Simulation summary

Crystal  Symmetry  Functional  Formation enthalpy [eV per atom]  experimental value
W2Mo  P-3m1  DFT-r2SCAN  0.00  -
TlCuZrTe3  P21/m  DFT-r2SCAN  -0.69  -
orthorhombic NaAlSeS  #33  DFT-r2SCAN  -1.32  -
monoclinic CaCo₂O₄  #10  r2SCAN+U  -1.80  -
rhombohedral YCu₃Te₃  #148  r2SCAN+rVV10  -0.60  -
orthorhombic UTeO₅  #74  r2SCAN+rVV10  -2.24  UTeO5 (schmitterite): formation enthalpy -1605.4 kJ/mol (single crystal, 298.15 K)
cubic NaTl₂InF₆  #225  DFT-HSE06  -2.40  -
orthorhombic Cr₂B₃  #63  DFT-r2SCAN  -0.37  -